First-principles data

1. ordered Mg0.5Cd0.5Cl2, free-standing 2D crystal: PW91 ionization energy 8.02 eV
2. WMoTe4, sheet: LDA ionization energy 5.07 eV
3. In2Ga4Se3S3, sheet, +3% uniaxial strain along a shortest lattice vector: PBE (remark: doubtful) ionization energy 5.94 eV
4. CoPS4, free-standing 2D crystal: r2SCAN+rVV10 ionization energy 6.04 eV
5. SnGeSb4Te8, sheet, +2% biaxial strain in its plane: LDA ionization energy 5.02 eV
6. InGaSSe, free-standing 2D crystal: MS2 (remark: doubtful) ionization energy 5.97 eV
7. MoSeTe, free-standing 2D crystal, uniaxial strain εxx = +3%, x ∥ shortest lattice vector: PBE (remark: doubtful) ionization energy 4.83 eV
8. CrOBr (chromium oxybromide), free-standing 2D crystal: r2SCAN ionization energy 5.89 eV